Simulation summary

hydrogen in-diffusion at Mo(100) (most weakly bound H of a 10.1 atoms/nm² adlayer (8 per cell), others left on the surface, from its most stable surface site to the most stable site up to 2.15 Å deep, no tunneling) was studied in rev-vdW-DF2 + harmonic transition-state theory (remark: not checked against measurements; the saddle leads to a state with another adatom moved), where its log10 of the rate coefficient in 1/s at 200 °C equals 1.9, its log10 of the rate coefficient in 1/s at 300 °C equals 3.8 and its log10 of the rate coefficient in 1/s at 400 °C equals 5.3.